We ran DFT (PBEsol) on In$_4$GeS$_3$ in I4/mmm and found that its volume per atom is 21.6 A^3/atom.
When TiSeS$_4$ in P2/m is calculated with TASK, the median ħω of optical transitions is 2.897 eV.